* TiI4-then-Si2H6 thermal ALD of TiSi2 on Si/Ti-terminated C54 TiSi2(131) (a < b < c), doses: 10 Pa for 2 s then 100 Pa for 10 s, with 5 s purges: a mean-field microkinetic model on rev-vdW-DF2 (worse than guessing on published processes) (remark: this model missed its lab check; some by-products' volatility is assumed; saturation is unsure, as dense layers rebuild the surface; rests on which adsorbates are assumed to crowd each other; by-products leave only because the model's crowding weakens their binding; near this end, growth may be false, as it's under a layer whose volatility is assumed) lower bound of the atomic layer deposition temperature window, scanned over 50–400 °C 300 °C
* thermal ALD of Ru on Ru(10-11) with a Ru(EtCp)(dmpd) dose, an O2 dose and a H2 dose in sequence, doses: 10 Pa for 2 s then 100 Pa for 10 s then 100 Pa for 10 s, with 5 s purges, dmpd: 2,4-dimethylpentadienyl: a mean-field microkinetic model on optB88-vdW//rev-vdW-DF2 (worse than guessing on published processes) (remark: this model missed its lab check; the model has no sink for the precursor's carbon, so any that stays limits growth; saturation is unsure, as dense layers rebuild the surface) lower bound of the atomic layer deposition temperature window, scanned over 50–400 °C 200 °C
* thermal ALD of Cu on Cu(111) from Cu(hfac)(cod), then Zn(C2H5)2, doses: 10 Pa for 2 s then 100 Pa for 10 s, with 5 s purges, cod: 1,5-cyclooctadiene, hfac: hexafluoroacetylacetonate: a mean-field microkinetic model on rev-vdW-DF2 (worse than guessing on published processes) (remark: this model missed its lab check; the window may not be saturated; the precursor already loosens a ligand as it lands; the model has no sink for the precursor's carbon, so any that stays limits growth; the film may be impure) lower bound of the atomic layer deposition temperature window, scanned over 50–400 °C 50 °C
* thermal ALD of MoSi2 with MoBr4 precursor followed by SiH2I2 co-reactant on MoSi2(10-11) (hexagonal phase, Si termination), doses: 10 Pa for 2 s then 100 Pa for 10 s, with 5 s purges: a mean-field microkinetic model on rev-vdW-DF2 (worse than guessing on published processes) (remark: this model missed its lab check; growth from the precursor alone may be false; some by-products' volatility is assumed; saturation is unsure, as dense layers rebuild the surface; rests on which adsorbates are assumed to crowd each other; the precursor may go on decomposing, so the real window may end far lower; the film may be impure; a dose's limit may be the assumed depth at some temperatures) lower bound of the atomic layer deposition temperature window, scanned over 50–400 °C 350 °C, upper edge of the ALD window within the scanned range of 50 to 400 °C 400 °C
* plasma-free ALD of Rh on Rh(100) (step 1: Rh(C5H5)(CO)2, step 2: O2, step 3: H2), doses: 10 Pa for 2 s then 100 Pa for 10 s then 100 Pa for 10 s, with 5 s purges: a mean-field microkinetic model on r2SCAN+rVV10//rev-vdW-DF2 (worse than guessing on published processes) (remark: this model missed its lab check; the precursor already loosens a ligand as it lands; the model has no sink for the precursor's carbon, so any that stays limits growth; saturation is unsure, as dense layers rebuild the surface) lower bound of the atomic layer deposition temperature window, scanned over 50–400 °C 50 °C
* thermal ALD of Co on Co(0001) from Co[CH3C(NCH3)2]2, then O2, doses: 10 Pa for 2 s then 100 Pa for 10 s, with 5 s purges, Me-amd: N,N'-dimethylacetamidinate: a mean-field microkinetic model on optB88-vdW//rev-vdW-DF2 (worse than guessing on published processes) (remark: this model missed its lab check; the growth of metal is probably false, as such processes give oxides; the model has no sink for the precursor's carbon, so any that stays limits growth; saturation is unsure, as dense layers rebuild the surface) lower bound of the atomic layer deposition temperature window, scanned over 50–400 °C 350 °C